DFT results

splitting of surface-bound HF into adsorbed fluorine and hydrogen atoms on Al/Ni-terminated NiAl(110) by harmonic transition-state theory on optB88-vdW//rev-vdW-DF2 (remark: the same calculation in rev-vdW-DF2 missed its lab check on barriers) -> log10 of the forward rate constant in s⁻¹ at 200 °C 11.9, log10 of the forward rate constant in s⁻¹ at 300 °C 11.9, log10 of the forward rate constant in s⁻¹ at 400 °C 11.8, base-10 logarithm of the per-site reverse rate constant in s⁻¹ at 300 °C and unit coverages 2.3, log10 of the reactive sticking probability at 300 °C -0.3
interstitial N at the Σ5 (210)[001] symmetric tilt grain boundary in L12 Al3Sc, area per solute atom of 1.12 nm² by RPBE (remark: not checked against measurements) -> interstitial segregation energy from bulk Al3Sc at the lowest-energy segregation site (negative if exothermic) -0.70 eV
non-crystalline Al2O3 on the (-201) plane of beta-phase Ga2O3, model's 11 Al atoms bonded to five O in the amorphous Al2O3 in a stack by PBEsol on HSE06 geometries (remark: atoms' shifts narrowly missed their lab check; one small model of the interface; the glass has partly ordered; the frozen core made Al's shifts 12% off in test molecules) -> average Al 2p binding-energy shift in the initial-state approximation, referenced to the mean of the aluminum atoms inside the amorphous Al2O3 0.25 eV, lowest value of the initial-state Al 2p core-level shift (CLS) with the mean line inside the a-Al2O3 layer taken as zero -0.25 eV, maximum initial-state Al 2p XPS chemical shift, measured from the mean peak position inside the amorphous Al2O3 0.61 eV
the aqueous cleavage of the Si-O bond of Si(OH)3-OSiH3 (a cluster model of SiO2) by water (helped by H2SO4), 3 further explicit waters, etchant at 1 mol/L, its parts already together, associative path by PBE0-D3(BJ)/SMD//B3LYP-D4 (remark: this method missed its lab check; in ωB97M-V/SMD it lies below a neighboring minimum, so is no barrier from that side) -> free energy of the hydrogen-transfer transition state TS2 with respect to the isolated reactants at 25 °C 70.8 kJ/mol, ΔG(TS3, Si–O cleavage) vs. separated reactants at 25 °C 75.0 kJ/mol
α-quartz SiO2 in P3221, C on O's site next to interstitial Li, charge 0, C1 symmetry, local vibrational mode: the 2nd highest of 2 found about its light atoms, in a phonon gap by r2SCAN (remark: its lab check passed, but had no case like this; further local modes may be missing; may lie within the host's longitudinal optical band) -> harmonic wavenumber 898 cm^-1
gas-phase dissociation Ti(NH2)3(NMe2) → Ti(NH2)2(NMe2) + NH2 by r2SCAN-D4//ωB97X-D3(BJ) (remark: not checked against measurements) -> D_0 3.68 eV
diffusion of tellurium atoms along the Σ9 coincidence-site-lattice symmetric tilt boundary (221)[1-10] in fcc silver by PBEsol (remark: the same calculation in r2SCAN missed its lab check) -> segregation energy, E_seg, with respect to the most stable bulk site in Ag (negative for attraction) -0.34 eV
amorphous Ta2O5 surface with an OH density of 4.7 nm⁻², reaction O-H* + Mo(PhEt)2 → O-Mo(PhEt)(PhEt·H)* (Mo(PhEt)2 = bis(ethylbenzene)molybdenum), 1.27 nm² surface unit cell by HSE06-D3(BJ)//r2SCAN+rVV10 (remark: not checked against measurements; one patch of a glass that a learned potential made; the path runs on past a lower product; the slab has a lower form) -> reaction energy to the adsorbed products, relative to the separated reactants -0.93 eV
amorphous indium gallium zinc oxide with an atomic ratio of In:Ga:Zn = 1:3:6, O atom (neighbours Zn at 1.88 Å (which has 3 O), Zn at 1.97 Å (4 O), Zn at 1.99 Å (4 O), In at 2.25 Å (6 O); 3.62 Å from the defect) at an O vacancy holding one H (charge -1; as H on metal; the missing O was bonded to 1 In and 2 Zn; nearest metals Zn at 1.8 Å, In at 2.1 Å, Zn at 2.8 Å, Zn at 2.8 Å and Zn at 3.0 Å) by r2SCAN (remark: such values missed their lab check; a learned potential made the glass; it may ionize in a larger cell; metals trap two of the electrons, and in HSE06 such forms are almost never as stable as charge +1) -> oxygen-17 quadrupolar coupling C_Q -1.61 MHz, quadrupolar asymmetry parameter ηQ 0.88
gas-phase dissociative ionization e⁻ + InH3(OMe2) → InH3⁺ (as loosely held pieces) + Me2O + 2 e⁻ by B2GP-PLYP-D3(BJ)//ωB97X-D3(BJ) (remark: not checked against measurements) -> Eth (thermochemical, 0 K) 10.08 eV
S-substituted amorphous HfO2 (10.0 O/nm² replaced, initially bare surface), surface unit cell of 1.20 nm² by r2SCAN+rVV10 (remark: a rebuilt layer, which a real surface needn't reach; one patch of a glass that a learned potential made; the slab may be too thin) -> mean Bader charge before modification of surface Hf bonded to 1 S of the added atoms 2.70 e, mean Bader charge of surface Hf bonded to 1 added S, after modification 2.64 e, mean Hf–O back-bond length before modification, for back bonds that stay intact, surface Hf bonded to 1 of the added S 2.121 Å, mean bond distance from surface Hf carrying 1 added S to its back-bonded O neighbours, intact bonds, after modification 2.113 Å
vacancy-compensated P42/nmc HfO2 with 12.5 cation% Al and 3.12% of the O sites empty (dopants filling adjacent cation layers in sequence, layer normal along c of the polar phase), Hf28Al4O62 supercell, cell shape and volume relaxed to zero stress by r2SCAN (remark: the same calculation in r2SCAN+rVV10 missed its lab check; the tetragonal cell is distorted, and is tetragonal only on average) -> energy difference from the polar Pca2_1 phase, E − E(Pca2_1) 2.2 meV per formula unit
amorphous In-Ga-Zn oxide (In:Ga:Zn = 2:1:1), O atom (bonded to 3 In and 1 Ga; 2.73 Å from the defect) at interstitial H (charge +1; as a hydroxyl; nearest metals Ga at 2.3 Å, In at 2.4 Å, Ga at 2.5 Å, Ga at 2.8 Å and In at 3.0 Å) by LAK on r2SCAN geometries (remark: such values missed their lab check; a learned potential made the glass) -> oxygen-17 quadrupolar coupling C_Q -1.59 MHz
Br-for-S substitution in a freestanding 1T-phase HfS2 monolayer by dielectric-dependent range-separated hybrid r2SCAN -> lowest-energy charge state for a mid-gap Fermi level 1 e, largest stable q (signed) 1 e, lowest accessible stable charge state q 0.00 e
gaseous Hf(vinyl)4, name: tetravinylhafnium by ωB97X-D3(BJ) -> distance from the hafnium centre to a ligand carbon atom 2.195 Å, C-Hf-C bond angle (min.) 107 degrees, maximum C-Hf-C angle 111 degrees
Ga-As bond oxidation by H2O2 + H3O⁺ (aqueous, Ga(OH)2(H2O)-AsH2 cluster as a model for GaAs), nonconcerted oxidation, 3 additional explicit H₂O, 1 M preformed etchant complex by ωB97M-V/SMD//B3LYP-D4 (remark: this method missed its lab check; B3LYP-D4 and ωB97M-V disagree, so the saddle may be misplaced; probably too high, as this functional overestimates saddles with a long O-O bond; the metal has fewer neighbors than in many solids, so may react far more easily than its film; the metal may hold too few waters; ωB97M-V's barriers on metals are below measured ones) -> gas-phase electronic energy term in the Gibbs free energy barrier ΔG‡ at 25 °C 155.6 kJ/mol, implicit-solvent correction to the activation free energy at 25 °C -18.3 kJ/mol, ZPE contribution to ΔG‡ at 25 °C -13.7 kJ/mol, thermal enthalpy term ΔH‡_therm of the Gibbs energy of activation at 25 °C 2.8 kJ/mol, entropic component of the activation free energy (−TΔS, 25 °C) -5.0 kJ/mol
diffusion of the Si vacancy in bulk fluorite NiSi2 by RPBE (remark: not checked against measurements) -> Em 1.20 eV
gas-phase PI homolysis to P and I by PBE0-D3(BJ)//ωB97X-D3(BJ) (remark: not checked against measurements) -> D_0 2.33 eV
OH elimination from gaseous BH2(OH)⁺ yielding BH2⁺ by ωB97M-V//ωB97X-D3(BJ) (remark: not checked against measurements) -> dissociation energy (T = 0 K) 3.74 eV
α-aluminium oxide, carbon at the oxygen position, q = -1, 1 unpaired spin, defect density 1e20 cm⁻³, without phonon-carrier scattering by HSE06 (partly with r2SCAN force constants) + T-matrix and Boltzmann transport (remark: the same calculation in r2SCAN missed its lab check on dopants that give free carriers; the defect's scattering is probably a little low; leaves out scattering by the defect's spin or reorientation) -> average rate of phonon scattering by defects at 2 THz from bond-stiffness changes alone 0.12 ns⁻¹, average rate of phonon scattering by defects at 3 THz from bond-stiffness changes alone 0.60 ns⁻¹, average rate of phonon scattering by defects at 4 THz from bond-stiffness changes alone 2.1 ns⁻¹, average rate of phonon scattering by defects at 6 THz from bond-stiffness changes alone 26 ns⁻¹, average rate of phonon scattering by defects at 8 THz from bond-stiffness changes alone 73 ns⁻¹, average rate of phonon scattering by defects at 12 THz from bond-stiffness changes alone 99 ns⁻¹
a shorted capacitor of wurtzite Al0.67Sc0.33N (0001) on Ti-ended TiN(111) and under Al(111), 8 cation planes thick, ordered alloy with zigzag chains of the rarer cation, rock-salt TiN and fcc Al strained to fit the film, abrupt single-domain model by PBEsol on r2SCAN+rVV10 geometries (remark: not checked against measurements; the bottom electrode is strained by up to 5.6%; an electrode reconstructed) -> ΔΦBn (mean of top and bottom interfaces, up minus down polarization) -0.56 eV, net energy change on reversing the polarization from down to up -0.73 J m⁻²
scission of surface-bound HCOOH into surface-bound HCO and OH on Mo(110) predosed with Br to 5.3 atoms/nm², 1.12 nm² surface supercell by RPBE//rev-vdW-DF2 (remark: the layer rearranges into a higher form than its reference, and a lower one may exist; any barrier to entering the layer is left out) -> apparent activation energy relative to the gas-phase reactant 0.47 eV
amorphous Si3N4 with 4.3 NH2 and 4.3 NH per nm², reaction [C5H9O2]* + Ru(EtCp)2 → EtCp* + [C5H9O2]Ru(EtCp) (Ru(EtCp)2 = bis(ethylcyclopentadienyl)ruthenium) at a full inhibitor layer of pivalic acid (bound by tBuCOOH + NH2* → C5H9O2* + NH3; 3.4 per nm²), less one molecule per cell,, 1.16 nm² cell, gas at 10 Pa by transition-state theory on ωB97M-V//r2SCAN+rVV10 (remark: not checked against measurements; from a constrained structure, not a true saddle; its edge-sharing tetrahedra may be unusually reactive; one patch of a glass that a learned potential made; the final products' energy is unknown; the slab has a lower form; with estimated vibrations) -> log10(net TOF / s⁻¹) at 150 °C, without competing reactions -66.3, log10(net TOF / s⁻¹) at 250 °C, without competing reactions -53.9, log10(net TOF / s⁻¹) at 350 °C, without competing reactions -45.5
silicon-I, pair made of a fluorine interstitial defect and substitutional tin, net charge 0, electron spin 1/2, roughly Cs local symmetry by DD-PBE0 on HSE06 geometries (remark: this charge is never the stable one; probably depends on the cell's size) -> combined contribution of all fluorine atoms to the net spin magnetisation 0.02 electrons, combined contribution of all silicon atoms to the net spin magnetisation 0.83 electrons, combined contribution of all tin atoms to the net spin magnetisation 0.14 electrons
amorphous In-Ga-O with In:Ga = 1:1, O atom (bonded to 1 In and 2 Ga; 3.71 Å from the defect) at an O vacancy holding one H (charge +1; as H on metal; the missing O was bonded to 1 In and 3 Ga; nearest metals Ga at 1.8 Å, In at 2.0 Å, Ga at 2.5 Å, Ga at 2.7 Å and Ga at 3.0 Å) by HSE06 on r2SCAN geometries (remark: such values missed their lab check; a learned potential made the glass) -> oxygen-17 quadrupolar coupling C_Q 4.21 MHz
an O vacancy with added 2 F near the interface of amorphous Al2O3 on amorphous InGaZn4O7, 1.9 Å into the amorphous Al2O3 from interface 1 by TASK (remark: one site in one model; one charge is only metastable; the glass itself may hold the carrier; the same calculation in HSE06 missed its lab check) -> (+2/+1) charge transition level above the VBM of amorphous InGaZn4O7 -0.80 eV, (+1/0) charge transition level above the VBM of amorphous InGaZn4O7 -0.37 eV
Si dangling bond (backed by two Si and one O) near the interface of SiO2 on Si(001) (model 3), 0.7 Å into the Si from interface 2, total charge 0, reaction: Si• + H2O → Si-OH + H by HISS (remark: one path at one site in one model; the released atom ends up bonded, not free; an end point may not be fully relaxed; more than one step, with one saddle converged; not checked against measurements) -> ETS − EIS 0.06 eV
polar Pca2₁ HfO2 with cation-site fractions of 12.5% Y and 12.5% Ta, σ = 0, Hf24Y4Ta4O64 SQS (one configuration), monodomain, direction 1 = longest axis, direction 3 = +P defined from the fluorite structure by PBEsol (remark: not checked against measurements) -> piezoelectric coefficient d33 -2.4 pm/V, piezoelectric coefficient d31 -3.4 pm/V, piezoelectric coefficient d32 -1.7 pm/V, piezoelectric coefficient d15 -3.0 pm/V, piezoelectric coefficient d24 8.6 pm/V, effective piezoelectric coefficient d33,f of a clamped film along c -3.97 pm/V
decomposition of adsorbed Mo(HBr)NBr to adsorbed MoNBr and HBr over the Mo/N-terminated (001) surface of β-Mo2N by rev-vdW-DF2 (remark: this method puts whole depositions too far uphill) -> reaction energy for separately adsorbed reactants and products -0.19 eV
polar o-phase (Pca21) Hf0.5Zr0.5O2 (011) film with 8 layers of metal ions and vacuum on both sides, polarization along the c axis, alternating Hf/Zr layers, coverage of 3 HF per 37 Å² on each surface by r2SCAN+rVV10 (remark: not checked against measurements) -> mean bond length of F bound to 1 cation (at the polarization's negative face) 1.97 Å, mean Bader charge of F bound to 1 cation (at the polarization's negative face) -0.73 e, average metal–fluorine bond distance for F bonded to 2 cations at the negatively poled surface 2.11 Å, mean Bader charge on F atoms coordinated to 2 cations on the negatively poled surface -0.78 e, average metal–oxygen bond distance for O bonded to 3 cations at the negatively poled surface 2.06 Å, mean Bader charge on O atoms coordinated to 3 cations on the negatively poled surface -1.27 e
free pair of neutral scandium and lutetium atoms, lowest state found, impact parameter b = 0, vs. Ecm by scalar-relativistic PBE0 (remark: not checked against measurements) -> distance of closest approach r0 at E = 1000 eV 0.606 Å, distance of closest approach r0 at E = 3000 eV 0.4341 Å
gas-phase reaction RhCp(cod) + NH3 → Rh(NH2)(cod) + CpH, cod: 1,5-cyclooctadiene by transition-state theory on ωB97M-V//PBE0-D3(BJ) (remark: not checked against measurements; the saddle lies below the separated products; the barrier from the reactants' complex may be much higher) -> log10 of the rate per molecule in s⁻¹ at a co-reactant partial pressure of 100 Pa and 200 °C -15.5, log10 of the rate per molecule in s⁻¹ at a co-reactant partial pressure of 100 Pa and 300 °C -12.4, log10 of the rate per molecule in s⁻¹ at a co-reactant partial pressure of 100 Pa and 400 °C -10.2